First-principles data

Eu₄Cl₇F (space group Pmn2₁) by r²SCAN+rVV10 → volume per atom 23.0 Å³ per atom